Computed values

Within LDA, a neutral Te vacancy in Mg2STe (R3m) (64-atom cell) is found to have a computed widest gap near the Fermi level of 1.287 eV and a computed gap between filled and empty levels of 1.287 eV.
Within GGA-PBEsol, ScInZnSe3 (Cmcm, no. 63) is found to have a lowest optical phonon at the zone centre (negative if imaginary) of 23.17 cm⁻¹.
The (11-20) surface of KLiHgF6 (P312) (8.1 Å film) was studied in GGA-PBEsol (remark: doubtful: the cells may differ in a second way, such as a distortion that only some of them made, so their differences needn't come from the stated change), where its ionization potential equals 7.7 eV.
Within r2SCAN+SOC, Sc5Bi4Se (I4/mmm, no. 139) (remark: doubtful: it includes the strain energy of another functional's geometry) is found to have an energy of formation of -1.0 eV per atom.